Computed values

- Co₄PdNi (112̄0) surface (P6̄m2, no. 187), 6.3 Å thick film: GGA-PBEsol average nearest-neighbour interatomic distance 2.384 Å, extent of the slab's atomic coordinates along the surface normal 5.582 Å, separation of the closest pair of atoms 2.328 Å